Computed values

1. CoAuSi4 (R-3m), +1.6% biaxial strain in the (10-10) plane, other dimensions held: PBE (remark: doubtful) strain energy per atom 6.584 meV atom⁻¹